CuAg3Br4 (space group P-43m) by MS0 => electron band mass 0.21 m_e
Ba4PI5 (space group C2/m, no. 12) by r²SCAN+D3(BJ)-ATM+SOC (remark: doubtful: it includes the strain energy of another functional's geometry) => ΔEf -2.07 eV per atom
Au7Pd (space group Fm-3m, no. 225) by HSE06 => D(E) averaged from about 0.2 eV below to about 0.2 eV above EF 0.223 states/eV per atom, Voigt–Reuss–Hill shear modulus 20.28 GPa, aggregate Young's modulus Y (VRH) 58.19 GPa, second-order elastic constant C11 164.4 GPa, second-order elastic constant C12 139.6 GPa, second-order elastic constant C44 28.18 GPa
TiWN (space group Imma) by PET-MAD-S 1.6 (machine-learned potential) => Voigt–Reuss–Hill shear modulus 96.77 GPa, aggregate Young's modulus Y (VRH) 257.7 GPa, isotropic Poisson ratio (VRH) 0.332, polycrystalline longitudinal sound velocity 5.829 km/s, transverse acoustic velocity vT in polycrystalline form 2.926 km/s, θD from elastic constants 426.4 K
PtRuZrSc (space group F-43m, no. 216), +2% isotropic strain within the (001) plane by HSE06 (remark: doubtful) => strain energy Es -2.446 meV atom⁻¹
PdAu2Zn2 (space group R-3m), at 4.5 GPa by HSE06 (remark: without LO-TO splitting) => ω_max(Γ) 187 cm-1
PbS2 (space group Pnnm) by r2SCAN => ΔEf -0.38 eV per atom
Ba2HFCl2 (space group P-4m2), on the lattice of Sr2HFCl2 by AM05 => mean electronic dielectric constant ε∞ 3.683, orientationally averaged refractive index in the long-wavelength limit 1.919, optical anisotropy Δn (ne − no) 0.004
MnRu2As (space group Fm-3m) by HSE06 => D(E) averaged from about 0.2 eV below to about 0.2 eV above EF 0.405 states/eV per atom, spin polarization P close to the Fermi level 85.28 %, Voigt–Reuss–Hill shear modulus 92.58 GPa, aggregate Young's modulus Y (VRH) 244.4 GPa, second-order elastic constant C11 389.5 GPa, second-order elastic constant C12 145.3 GPa
Ga3PtTa2 (space group R-3m, no. 166) by PET-OMat-S (machine-learned potential) (remark: without LO-TO splitting) => ω_max(Γ) 331 cm-1
Ba2AlTaO6 (space group Fm-3m) by PBEsol => isotropic Poisson ratio (VRH) 0.252, polycrystalline longitudinal sound velocity 6.417 km/s, transverse acoustic velocity vT in polycrystalline form 3.697 km/s, θD from elastic constants 526.4 K
Al2TiLa5C2 (space group I4/mmm, no. 139) by r2SCAN => D(E) averaged from about 0.4 eV below to about 0.4 eV above EF 0.655 states/eV per atom, largest normal-mode wavenumber at the simulation cell's Brillouin-zone center 518.4 cm-1